[rigid-ion Morse (force field)] BaSrTi₂O₆ (space group #123), under uniaxial strain of +2% in the [110] direction, other dimensions fixed: E_strain = 3.428 meV atom⁻¹, axial stress under uniaxial loading (tensile positive) = 4.265 GPa
[DFT-r2SCAN] La₂Sc₂N₃F₃ (space group #6): directionally averaged hole effective mass (harmonic mean) = 1.389 m₀
[DFT-r2SCAN] KNaI₂ (space group #166), ε_biax = +3% in the (0001) plane: E_strain = 4.061 meV atom⁻¹, average in-plane stress (σ_xx + σ_yy)/2 (tensile > 0) = 0.501 GPa
[MACE-MPA-0 (machine-learned potential)] Fe₂MnPd₃Ni₂ (space group #47) (remark: not the ground state): bulk modulus B_0 = 155 GPa
[SCAN] Ta₂ZnSn (space group #47), under biaxial strain of +1.6% in the (001) plane, other dimensions fixed: density of states N(E) averaged over approximately E_F ± 0.2 eV = 0.510 states/eV per atom
[WC] alpha-AlAsO₄, ε_biax = +2% in the (0001) plane: calculated band gap = 3.6 eV
[DFT-PBEsol] NbCd (space group Pmma), +0.5% biaxial strain in the (001) plane: mean atomic volume = 19 Å³/atom
[DFT-PBEsol] ScInSi₂O₇ (space group #5), at 3 GPa: mean atomic volume = 12 Å³/atom